Simulation summary

PBE run on ordered In₀.₈Al₀.₂P (space group R3m), (112̄0) slab, 8.3 Å thick finished: CBM depth below vacuum = 3.9 eV
PBEsol run on Rh₃Te₄ (space group C2/m), (001) slab, 11.9 Å thick finished: DOS within ~0.2 eV of EF = 0.708 states/eV per atom